DFT results

the surface reaction cyclo[CCCHCHCCHCHCH](a) → CHCHCCCHCHCCH(a) on the Rh(100) facet was studied in harmonic transition-state theory on RPBE//rev-vdW-DF2, where its log10 k<sub>fwd</sub> (s⁻¹) at 200 °C equals 4.3, its log10 k<sub>fwd</sub> (s⁻¹) at 300 °C equals 6.0, its log10 k<sub>fwd</sub> (s⁻¹) at 400 °C equals 7.2 and its common logarithm of the rate constant of the back reaction in s⁻¹ at 300 °C equals -5.5.